When a (01-12)-oriented surface of rhombohedral barium nickel vanadate (BaNi2V2O8) (R-3) (outermost layer O, subsurface Ni) is calculated with r2SCAN+U, the perpendicular relaxation of the outermost oxygen atoms away from the slab's central plane is -0.02 angstrom. When the (001) surface of La3BO3N2 (Pnma) (ending in La over O) is calculated with r2SCAN meta-GGA, the perpendicular relaxation of the outermost lanthanum atoms away from the slab's central plane is -0.34 angstrom. We ran r2SCAN meta-GGA on a (20-1)-oriented surface of monoclinic Dy4B4O11F2 (C2/c) (outermost layer BOF, subsurface O) and found that its perpendicular relaxation of the outermost boron atoms away from the slab's central plane is -0.42 angstrom, its perpendicular relaxation of the outermost oxygen atoms away from the slab's central plane is -0.29 angstrom and its perpendicular relaxation of the outermost fluorine atoms away from the slab's central plane is -0.07 angstrom. We ran r2SCAN meta-GGA on the (11-1) surface of MgV2O6 (C2/c) (ending in O over V) and found that its perpendicular relaxation of the outermost oxygen atoms away from the slab's central plane is 1.15 angstrom. We ran r2SCAN meta-GGA on the (31-2) surface of BaSr4O5 (C2/m) (ending in BaSr4O5 over BaSr4O5) and found that its perpendicular relaxation of the outermost oxygen atoms away from the slab's central plane is -0.10 angstrom, its perpendicular relaxation of the outermost strontium atoms away from the slab's central plane is -0.07 angstrom and its perpendicular relaxation of the outermost barium atoms away from the slab's central plane is 0.18 angstrom. When a (1-11)-oriented surface of triclinic MgFe(CO3)2 (P-1) (outermost layer 2 O, subsurface MgFeC2O2) is calculated with r2SCAN+U, the perpendicular relaxation of the outermost oxygen atoms away from the slab's central plane is -0.05 angstrom. We ran r2SCAN meta-GGA on a (021)-oriented surface of orthorhombic Sr3In2Ge (Cmcm) (outermost layer Sr, subsurface SrGe and In) and found that its perpendicular relaxation of the outermost strontium atoms away from the slab's central plane is -0.21 angstrom. When a (0001)-oriented surface of rhombohedral Zr5S8 (R-3m) (outermost layer half a plane of Zr, subsurface 3 S) is calculated with r2SCAN meta-GGA, the perpendicular relaxation of the outermost zirconium atoms away from the slab's central plane is -0.51 angstrom. We ran r2SCAN meta-GGA on the (011) surface of CuCrHfS4 (Imma) (ending in half a plane of Cr over Cu) and found that its perpendicular relaxation of the outermost chromium atoms away from the slab's central plane is -0.46 angstrom. We ran r2SCAN meta-GGA on the (100) surface of β-Zr (Im-3m) (ending in Zr over Zr) and found that its perpendicular relaxation of the outermost zirconium atoms away from the slab's central plane is -0.11 angstrom. We ran r2SCAN meta-GGA on a (11-20)-oriented surface of hexagonal V3AsTe3 (P63/m) (outermost layer Te, subsurface Te, VTe and V) and found that its perpendicular relaxation of the outermost tellurium atoms away from the slab's central plane is -0.22 angstrom. When a (10-11)-oriented surface of hexagonal K5AuP2 (P63/mmc) (outermost layer K, subsurface K, K and KP) is calculated with r2SCAN+rVV10, the perpendicular relaxation of the outermost potassium atoms away from the slab's central plane is 0.12 angstrom. We ran r2SCAN meta-GGA on the (10-10) surface of Nb2RhAl3 (P63/mmc) (ending in Nb2Al over 2 Al) and found that its perpendicular relaxation of the outermost niobium atoms away from the slab's central plane is -0.35 angstrom and its perpendicular relaxation of the outermost aluminum atoms away from the slab's central plane is 0.05 angstrom. We ran r2SCAN meta-GGA on a (101)-oriented surface of melilite-type Na2ZnV2O7 (outermost layer O (out of 3 O), subsurface Na, 2 O (out of 3 O) and V) and found that its perpendicular relaxation of the outermost oxygen atoms away from the slab's central plane is 0.25 angstrom. When a (21-34)-oriented surface of rhombohedral La3ScO6 (R-3) (outermost layer LaO, subsurface LaO and O) is calculated with r2SCAN meta-GGA, the perpendicular relaxation of the outermost oxygen atoms away from the slab's central plane is -0.17 angstrom and the perpendicular relaxation of the outermost lanthanum atoms away from the slab's central plane is -0.24 angstrom. When a (110)-oriented surface of orthorhombic NdZn2 (Imma) (outermost layer Zn, subsurface Nd) is calculated with r2SCAN meta-GGA, the perpendicular relaxation of the outermost zinc atoms away from the slab's central plane is -0.30 angstrom. When the (11-2) surface of KGdW2O8 (C2/c) (ending in 2 O over O) is calculated with r2SCAN meta-GGA, the perpendicular relaxation of the outermost oxygen atoms away from the slab's central plane is -0.07 angstrom. We ran r2SCAN+rVV10 on a (20-1)-oriented surface of monoclinic PdGeSeS2 (C2/m) (outermost layer Se, subsurface Pd) and found that its perpendicular relaxation of the outermost selenium atoms away from the slab's central plane is -0.02 angstrom. We ran r2SCAN+rVV10 on a (110)-oriented surface of tetragonal Y5Sb4S (I4/m) (outermost layer YSb, subsurface Sb) and found that its perpendicular relaxation of the outermost yttrium atoms away from the slab's central plane is -0.27 angstrom and its perpendicular relaxation of the outermost antimony atoms away from the slab's central plane is 0.16 angstrom. When the (001) surface of CrPSe3 (P21/m) (ending in PSe over 2 Se) is calculated with r2SCAN+rVV10, the perpendicular relaxation of the outermost phosphorus atoms away from the slab's central plane is 0.00 angstrom and the perpendicular relaxation of the outermost selenium atoms away from the slab's central plane is 0.01 angstrom. When a (11-20)-oriented surface of rhombohedral lanthanum iron oxide (R-3c) (outermost layer 2 O, subsurface O) is calculated with r2SCAN+U, the perpendicular relaxation of the outermost oxygen atoms away from the slab's central plane is -0.26 angstrom. When a (100)-oriented surface of tetragonal FeCo3Al2 (P4/mmm) (outermost layer half a plane of Co, subsurface FeAl2) is calculated with r2SCAN meta-GGA, the perpendicular relaxation of the outermost cobalt atoms away from the slab's central plane is 0.03 angstrom. We ran r2SCAN meta-GGA on a (20-1)-oriented surface of monoclinic Cr3S4 (outermost layer S, subsurface Cr) and found that its perpendicular relaxation of the outermost sulfur atoms away from the slab's central plane is -0.03 angstrom. We ran r2SCAN meta-GGA on the (111) surface of CuV2S4 (Fd-3m) (ending in half a plane of V over Cu) and found that its perpendicular relaxation of the outermost vanadium atoms away from the slab's central plane is -0.56 angstrom. We ran r2SCAN meta-GGA on the (201) surface of Ca2Au2Pb (P4/mbm) (ending in Au over Ca) and found that its perpendicular relaxation of the outermost gold atoms away from the slab's central plane is -0.36 angstrom. When a (100)-oriented surface of cubic PrNi4Cd (F-43m) (outermost layer half a plane of Pr, subsurface 2 Ni) is calculated with r2SCAN meta-GGA, the perpendicular relaxation of the outermost praseodymium atoms away from the slab's central plane is -0.13 angstrom. When a (10-1)-oriented surface of triclinic AgPtF6 (P-1) (outermost layer half a plane of F, subsurface F) is calculated with r2SCAN meta-GGA, the perpendicular relaxation of the outermost fluorine atoms away from the slab's central plane is -0.08 angstrom. We ran r2SCAN+rVV10 on a (100)-oriented surface of orthorhombic strontium trisulfide (SrS3) (Aea2) (outermost layer S, subsurface SrS) and found that its perpendicular relaxation of the outermost sulfur atoms away from the slab's central plane is -0.03 angstrom. We ran r2SCAN meta-GGA on the (001) surface of PtZn2Al6 (Immm) (ending in ZnAl2 over PtAl2) and found that its perpendicular relaxation of the outermost aluminum atoms away from the slab's central plane is -0.03 angstrom and its perpendicular relaxation of the outermost zinc atoms away from the slab's central plane is 0.12 angstrom. We ran r2SCAN meta-GGA on the (011) surface of Nb4V2Si5 (Ibam) (ending in NbVSi over Nb) and found that its perpendicular relaxation of the outermost silicon atoms away from the slab's central plane is 0.05 angstrom, its perpendicular relaxation of the outermost niobium atoms away from the slab's central plane is -0.20 angstrom and its perpendicular relaxation of the outermost vanadium atoms away from the slab's central plane is -0.17 angstrom. When a (10-10)-oriented surface of hexagonal BaPt (P63/mmc) (outermost layer Ba, subsurface 2 Pt) is calculated with r2SCAN meta-GGA, the perpendicular relaxation of the outermost barium atoms away from the slab's central plane is -0.07 angstrom. When a (201)-oriented surface of tetragonal MgHf2Pt2 (P4/mbm) (outermost layer Pt, subsurface Hf) is calculated with r2SCAN meta-GGA, the perpendicular relaxation of the outermost platinum atoms away from the slab's central plane is -0.24 angstrom.